Computed values

compound & symmetry & functional & remark & result \\
\hline
Ta$_{2}$NiB$_{2}$ & No. 71 & r2SCAN & - & nearest-neighbour B–B distance 1.85 Å; distance between the nearest nickel and boron atoms 2.15 Å; distance between the nearest tantalum and boron atoms 2.39 Å \\
K$_{3}$NpV$_{2}$S$_{6}$ & No. 12 & HSE06 & - & theoretical direct band gap 0.41 eV \\
rhenium tetraphosphide & No. 61 & r2SCAN & - & nearest-neighbour P–P distance 2.18 Å; distance between the nearest rhenium and phosphorus atoms 2.35 Å \\
Ba$_{2}$IrGa & No. 160 & r2SCAN+rVV10 & - & unscreened free-carrier plasma energy ħω_p 2.64 eV; lowest principal unscreened plasma frequency 1.77 eV; energy of the lowest plasmon mode 9.09 eV; localised surface plasmon Q factor (−ε$_{1}$/ε$_{2}$) for 633 nm light 0.01; absorptance averaged over the solar spectrum in the opaque limit 50 %; T$_{lum}$ (film thickness 10 nm) 36 % \\
monoclinic erbium oxide hydroxide & - & r2SCAN & - & volume 11 Å³/atom \\
La$_{5}$Zn$_{4}$In & No. 123 & r2SCAN & - & average QTAIM atomic volume of La 25.9 Å3; average QTAIM atomic volume of Zn 27.2 Å3; average QTAIM atomic volume of In 35.1 Å3 \\
C$_{13}$H$_{16}$N$_{4}$O$_{4}$S & No. 2 & r2SCAN+rVV10 & - & hole mass 4° off the a-axis 2.9 mₑ; hole eff. mass (14° from c) 26 mₑ; hole effective mass m$_{h}$* at 7° from the b* axis 46 mₑ \\
ordered Pt$_{3}$In$_{0.5}$Al$_{0.5}$ & No. 123 & r2SCAN & metallic, and in good metals electrons carry most of the heat & Pugh's ductility index (B/G) 3.06; longitudinal elastic wave velocity (v$_{l}$) 4.34 km s⁻¹; transverse sound velocity 2.07 km s⁻¹; Debye velocity 2.33 km s⁻¹; T$_{Debye}$ 278 K; minimal lattice thermal conductivity (k$_{min}$) 0.76 W m-1 K-1 \\
KMoBr6 & C2/c & r2SCAN & - & magnetic Curie temperature 23 K; mean-field transition temperature T$_{MF}$ 33 K; paramagnetic Curie–Weiss temperature 33 K; width of the magnon spectrum 31 meV \\
CeCu6O8Cl & Fm-3m & HSE06 & - & max. abs. magnetic moment per Cu atom (within atomic spheres) 0.71 μB \\
V$_{12}$Al$_{3}$C$_{8}$ & No. 193 & r2SCAN & - & lightness in the CIE L*a*b* color space 77; CIE a* 0.00; b* 4; CIE 1976 a,b chroma 4 \\
C$_{6}$H$_{6}$N$_{2}$O & No. 14 & r2SCAN+rVV10 shifted to the HSE06 gap & - & index of refraction at 589 nm along a principal axis tilted 22° from a 1.54; refractive index along the b axis at 589 nm 1.93; principal index of refraction at λ = 589 nm with vibration direction 29° from c 1.96 \\
Ca2NiPoO6 & P21/c & r2SCAN+U & - & T$_{N}$ 32 K; mean-field transition temperature T$_{MF}$ 52 K; paramagnetic Curie–Weiss temperature -75 K; width of the magnon spectrum 20 meV; maximum magnon velocity v$_{max}$ 12 km s⁻¹ \\
Mg$_{3}$Al$_{2}$N$_{4}$ & No. 15 & r2SCAN & - & compression modulus 140 GPa \\
Cu$_{2}$SiTe$_{4}$ & No. 111 & r2SCAN+rVV10 & - & density of states at the Fermi level with spin-orbit coupling 0.57 per eV per atom \\
ordered Ba$_{0.8}$Ca$_{0.2}$Zn & No. 123 & r2SCAN & - & formation energy from the elements -0.2 eV/atom \\